{"formula": "TiSi2", "sg": "Cmcm", "case": "He trapped at a vacancy of Ti, He next to 10 Si", "xc": "r2SCAN meta-GGA", "remark": "rough, from a coarse k-mesh", "relaxation volume [Å³]": -1.2}
{"formula": "4H-SiC", "sg": "P63mc", "case": "Si on C's site next to interstitial F, in its lowest form at each charge", "xc": "HSE06 hybrid DFT", "remark": "not checked against measurements", "relaxation volume of the defect with charge +1, electron chemical potential at the VBM [Å³]": 22.2, "relaxation volume (charge state +1, electron reservoir at the CBM) [Å³]": 22.6, "dΔE_f/dε for (001) in-plane biaxial strain (positive in tension), q = +1, εF = 0 at the VBM [meV/%]": -512, "strain sensitivity of the defect formation energy under [100] uniaxial tensile stress, signed minimum over orientations (q = +1, Fermi level at VBM) [meV/%]": -217, "formation energy change per unit tensile strain under [100] uniaxial stress, highest value over orientations, q = +1, EF at the valence band maximum [meV/%]": -196}
{"formula": "alpha-Al2O3", "sg": "R-3c", "case": "Hf on Al's site next to Zn on Al's site, in its lowest form at each charge", "xc": "r2SCAN meta-GGA", "remark": "not checked against measurements", "relaxation volume of the defect with charge +1, electron chemical potential at the VBM [Å³]": 14.8, "relaxation volume (charge state +1, electron reservoir at the CBM) [Å³]": 22.7}
{"formula": "baddeleyite (ZrO2)", "case": "Zr-site Al paired with O-site C, most stable geometry for each charge state", "xc": "r2SCAN meta-GGA", "remark": "not checked against measurements", "relaxation volume of the defect with charge +2, electron chemical potential at the VBM [Å³]": 0.6, "relaxation volume (charge state +2, electron reservoir at the CBM) [Å³]": 0.9}
{"formula": "zircon-type ZrSiO4", "case": "W interstitial, lowest-energy structure on the migration pathway", "xc": "HSE06 hybrid DFT", "remark": "not checked against measurements", "relaxation volume of the defect with charge +2, electron chemical potential at the VBM [Å³]": 13.8, "relaxation volume (charge state +2, electron reservoir at the CBM) [Å³]": 22.6}
{"formula": "ferroelectric orthorhombic HfO2", "case": "Hf-site La paired with Hf-site Mg, most stable geometry for each charge state", "xc": "DD-r²SCAN", "remark": "not checked against measurements", "relaxation volume of the defect with charge -1, electron chemical potential at the VBM [Å³]": 11.6, "relaxation volume (charge state -1, electron reservoir at the CBM) [Å³]": 9.8, "dΔE_f/dε for (001) in-plane biaxial strain (positive in tension), q = -1, εF = 0 at the VBM [meV/%]": -171, "strain derivative of the defect formation energy under uniaxial tension along [100], charge state -1, Fermi level at the VBM [meV/%]": -48}
{"formula": "rutile GeO2", "sg": "P4_2/mnm", "case": "Ge-site Al paired with Ge-site Al, most stable geometry for each charge state", "xc": "HSE06 hybrid DFT", "remark": "not checked against measurements", "relaxation volume of the defect with charge -1, electron chemical potential at the VBM [Å³]": 0.0, "relaxation volume (charge state -1, electron reservoir at the CBM) [Å³]": -8.5}